Simulation summary

- CH3NH2(ads) → CH3(ads) + NH2(ads) on NiAl(100) with Al termination: optB88-vdW//rev-vdW-DF2 (remark: the same calculation in rev-vdW-DF2 missed its lab check) intrinsic activation energy of the surface step, from the adsorbed reactant 1.76 eV, apparent activation energy relative to the gas-phase reactant 0.27 eV
- the reaction Ir(MeCp)(cod)* → Ir(cyclo[C(CH2)CHCHCHCH])(cod)* + H* on Ir(211), cod: 1,5-cyclooctadiene: optB88-vdW//rev-vdW-DF2 (remark: the same calculation in rev-vdW-DF2 missed its lab check; an adsorbate's ring lies on the surface, and has nearly left its metal) intrinsic activation energy of the surface step, from the adsorbed reactant 0.66 eV
- the reaction cyclo[CH(SiCl2)CHCHCHCH]* → cyclo[CH(SiCl)CHCHCHCH]* + Cl* on Si-terminated Mo5Si3(110): rev-vdW-DF2 (remark: this method missed its lab check; the barrier may be too low, as DFT didn't follow the whole path) intrinsic activation energy of the surface step, from the adsorbed reactant 0.42 eV
- SiH3Cl* dissociation to SiH3* + Cl* over Cl-precovered (8.1 nm⁻²), Si-terminated tetragonal MoSi2(112), simulation cell of 1.24 nm² in the surface plane: optB88-vdW//rev-vdW-DF2 (remark: the same calculation in rev-vdW-DF2 missed its lab check on clean surfaces' barriers; the surface itself rearranges; the layer has a lower arrangement that the search missed; may include a further rebuilding of the surface) intrinsic activation energy of the surface step, from the adsorbed reactant 2.51 eV
- MoO2Br2* → MoOBr2* + O* on Mo(321) precovered with 5.4 Si/nm², simulation cell of 1.11 nm² in the surface plane: r²SCAN+rVV10//rev-vdW-DF2 (remark: the same calculation in rev-vdW-DF2 missed its lab check on clean surfaces' barriers; it may split as it lands) intrinsic activation energy of the surface step, from the adsorbed reactant 0.43 eV
- the reaction Co(CO)3(NO)* → Co(CO)3* + NO* on Si-terminated CoSi2(111) precovered with 5.4 I per nm², 1.12 nm² cell: r²SCAN+rVV10//rev-vdW-DF2 (remark: the same calculation in rev-vdW-DF2 missed its lab check on clean surfaces' barriers; only an estimate, as no saddle converged) intrinsic activation energy of the surface step, from the adsorbed reactant 1.11 eV, apparent activation energy relative to the gas-phase reactant 0.69 eV
- BH2OC(CH3)(CHC(CH3)(O))* → BH2* + acac* on Rh(111), acac: acetylacetonate: rev-vdW-DF2 (remark: this method missed its lab check; a lower, chelated state may have been missed) intrinsic activation energy of the surface step, from the adsorbed reactant 0.57 eV
- the reaction Ru(acac)3* → Ru(CH3C(O)CHC(CH2)O)(acac)2* + H* on Ru(10-11), acac: acetylacetonate: RPBE//rev-vdW-DF2 (remark: close to its periodic image, so may depend on the cell's size) intrinsic activation energy of the surface step, from the adsorbed reactant 0.13 eV, apparent activation energy relative to the gas-phase reactant -0.63 eV
- the reaction AlH(CH3)2* → Al(CH3)2* + H* on Al-terminated RuAl(100) precovered with 6.5 CH3 per nm², 1.07 nm² cell: r²SCAN+rVV10//rev-vdW-DF2 (remark: the same calculation in rev-vdW-DF2 missed its lab check on clean surfaces' barriers; the barrier may be too high, as the path starts above the reactants' lowest state; the layer rearranges into a higher form than its reference, and a lower one may exist) intrinsic activation energy of the surface step, from the adsorbed reactant 1.56 eV, apparent activation energy relative to the gas-phase reactant -0.03 eV, ETS(covered) − ETS(clean), both relative to the gas phase 0.93 eV
- reaction Al(C2H5)2(acac)* → Al(C2H5)(acac)* + C2H5* on Al-terminated Ni2Al3(10-11), acac: acetylacetonate: rev-vdW-DF2 (remark: this method missed its lab check) intrinsic activation energy of the surface step, from the adsorbed reactant 0.29 eV, apparent activation energy relative to the gas-phase reactant -2.48 eV
- the reaction Al(CH3CH(CH2)CH3)2(hfac)* → Al(CH3CH(CH2)CH3)2* + hfac* on Al/Cu-terminated η2-CuAl(001) (axes b < c < a), hfac: hexafluoroacetylacetonate: optB88-vdW//rev-vdW-DF2 (remark: the same calculation in rev-vdW-DF2 missed its lab check; only an estimate, as no saddle converged) intrinsic activation energy of the surface step, from the adsorbed reactant 1.37 eV, apparent activation energy relative to the gas-phase reactant -2.01 eV
- reaction NiCp2* → Ni(Cp)* + (Cp)* on Ni/Si-terminated NiSi(111) precovered with 5.2 CH3 per nm², simulation cell of 1.54 nm² in the surface plane: rev-vdW-DF2 (remark: this method missed its lab check on clean surfaces' barriers; a lower path, on which other bonds change too, may exist; DFT didn't follow the whole path; the saddle is mainly another motion than the bond's breaking) intrinsic activation energy of the surface step, from the adsorbed reactant 1.79 eV, apparent activation energy relative to the gas-phase reactant 1.25 eV